formula	space group	case	functional	remark	result	experiment
Ba3CaTa2O9	P-3m1	Nb substituting for Ta, 1 in 6	HSE06	-	ΔE_sub 0.7 eV	-
LaPdAg2In4(10-10) slab	R-3m, No. 166	6.7 Å thick	AM05	doubtful: it includes the strain energy of another functional's geometry	surface energy σ 1.0 J/m²	-
Mg2Ag5Cu	Pbam, No. 55	substitutional gold on the magnesium site (Au_Mg), on 1 of 8 sublattice sites	vdW-DF3-opt2	-	electronic DOS in a window of about ±0.4 eV centered on the Fermi energy 0.283 states/eV per atom	-
Mg3Pd4Al2	P-3m1, No. 164	-	r2SCAN+rVV10	-	calculated energy gap 0.0 eV	-
LaFe2Si(11-20) slab	R3m, No. 160	7.8 Å thick	HSE06	doubtful: it includes the strain energy of another functional's geometry	surface energy σ 1.2 J/m²	-
ordered Ga0.5Al0.5BP2	Cm, No. 8	neutral antisite phosphorus on the gallium sublattice (P_Ga), 32-atom cell, chemical potentials of the pure elements	r2SCAN	-	defect formation enthalpy ΔHf 2.2 eV	-
W2Mo2Co(010) slab	Cm, No. 8	6.3 Å thick	r2SCAN	-	electron work function 3.8 eV	-
Ti4CSb2(001) slab	I4/mmm, No. 139	21.0 Å thick	r2SCAN+SOC	-	electronic DOS in a window of about ±0.2 eV centered on the Fermi energy 0.872 states/eV per atom	-
Nb2Se	P4/nmm, No. 129	-	HSE06+D3(BJ)	doubtful: it includes the strain energy of another functional's geometry	formation enthalpy -0.6 eV atom⁻¹	-
Y3ScAg2(101) slab	P4/mmm, No. 123	13.6 Å thick	LDA	-	electron work function 3.6 eV	-
Sc3IrGa3	C2/m, No. 12	neutral vacant scandium site (Va_Sc) (9-fold site), calculated in a cell of 42 atoms	r2SCAN	-	avg. 1NN radial relaxation around the defect (+ outward, − inward) -0.036 Å; max. displacement of host atoms 0.216 Å	-
CaMg6Cu6	C2/m, No. 12	neutral vacant copper site (Va_Cu) (site 2 of 2), 26-atom cell, chemical potentials of the pure elements	SG4	doubtful: it includes the strain energy of another functional's geometry	defect formation enthalpy ΔHf 1.2 eV	-
C40 TaSi2(11-20) slab	-	10.3 Å thick	HSEsol	-	electronic DOS in a window of about ±0.2 eV centered on the Fermi energy 0.322 states/eV per atom	-
Pt7Ag6	R-3m, No. 166	-	vdW-DF-cx	-	electronic DOS in a window of about ±0.4 eV centered on the Fermi energy 0.520 states/eV per atom	-
TiGeO4	-	(100) slab, thickness ≈ 9 Å, indices referred to the ordered cell, Hf substituted for the outermost Ti	r2SCAN	-	valence band maximum below the vacuum level 6.6 eV	-
Mg2MnPd3(10-10) slab	P-3m1, No. 164	3.8 Å thick	r2SCAN	not the ground state	electron work function 4.0 eV	-
Ta2Ti2Cu3	P3m1	-	HSEsol	-	calculated energy gap 0.0 eV	-
Y3PdAg2	P4/mmm, No. 123	substitutional platinum on the palladium site (Pt_Pd), on 1 of 4 sublattice sites	HSE06	-	electronic DOS in a window of about ±0.4 eV centered on the Fermi energy 0.589 states/eV per atom	-
Ba2CuO2F	R-3m, No. 166	neutral vacant oxygen site (Va_O), 42-atom cell, chemical potentials of the pure elements	r2SCAN	-	defect formation enthalpy ΔHf 5.1 eV	-
TaFeGe	Pnma	(010) surface, 3.8 Å film	r2SCAN	-	magnetic moment per atom 0.6 Bohr magnetons per atom	-
NiWO4	P2/c, No. 13	substitutional selenium on the oxygen site (Se_O) (next to 1 Ni and 2 W), on 1 of 16 sublattice sites	HSE06	not the ground state	ΔE_sub 4.8 eV	-
ordered CrGaSe0.5S2.5	Cm, No. 8	-	vdW-DF2	-	hole effective mass mh* harmonically averaged over directions 2.595 m_0; maximum spin magnetic moment on a single atom 2.919 μB; alloy formation enthalpy from the Cmc21 parent compounds CrGaSe3 and CrGaS3 5.492 meV/atom	-
CrSbS3(001) slab	Pnma, No. 62	6.3 Å thick	HSE06	-	EA 3.7 eV	-
wurtzite SiC	-	substitutional rhenium on the silicon site (Re_Si), on 1 of 36 sublattice sites	TPSSh	-	calculated largest Eg near the Fermi energy 0.896 eV; calculated energy gap between occupied and unoccupied states 0.000 eV; total spin magnetic moment of the cell 1 μB; maximum spin magnetic moment on a single atom 0.821 μB	undoped SiC (2H, P63mc): band gap 3.3 eV (298 K, indirect, approximate)
Cu3VS2Te2	Cmm2	neutral V-on-Te antisite, 32-atom cell, from the pure elements	r2SCAN+D3(BJ)	-	defect formation enthalpy ΔHf 4.2 eV	-
ScZnIn2(001) slab	Cmcm, No. 63	9.9 Å thick	r2SCAN	-	surface energy σ 0.9 J/m²	-
Ir6NiGa5	Immm, No. 71	-	PET-OMat-S (machine-learned potential)	-	VRH shear modulus G 81.32 GPa; E_Hill 217.3 GPa; Hill-averaged Poisson ratio 0.336; aggregate compressional wave velocity VP 4.621 km/s; shear sound speed (polycrystalline) 2.296 km/s; Debye characteristic temperature from elastic data 318.3 K	-
ordered ZnSe0.5Te0.5	R3m, No. 160	neutral antisite zinc on the tellurium sublattice (Zn_Te), calculated in a cell of 28 atoms	DD-RSH-CAM	-	calculated largest Eg near the Fermi energy 1.277 eV; calculated energy gap between occupied and unoccupied states 0.964 eV	undoped ZnSe0.5Te0.5 (alloy, F-43m): band gap 2.12 eV
Sc3BC3	P4/mmm, No. 123	neutral vacant boron site (Va_B), calculated in a cell of 28 atoms	r2SCAN	-	avg. 1NN radial relaxation around the defect (+ outward, − inward) -0.839 Å; max. displacement of host atoms 1.540 Å	-
Hf3N(11-20) slab	R-3c, No. 167	11.0 Å thick	LDA	-	electron work function 3.5 eV	-
LaCuPdSb2	P4/nmm, No. 129	neutral vacant antimony site (Va_Sb) (4-fold site), 40-atom cell, chemical potentials of the pure elements	r2SCAN	-	defect formation enthalpy ΔHf 0.6 eV	-
Sr4Zn4Bi3AsF4	I4mm, No. 107	-	SevenNet-0 (machine-learned potential)	-	volume per atom 23 Å³/atom	-